ordered KMgP0.5Sb0.5 (No. 99) by PBEsol (remark: doubtful) => direction-averaged optical dielectric constant 7.059, direction-averaged n(0) 2.657
BaSrCdTeO6 (Cm), on the lattice of BaSrZnTeO6 by PBEsol => direction-averaged optical dielectric constant 4.426, direction-averaged n(0) 2.104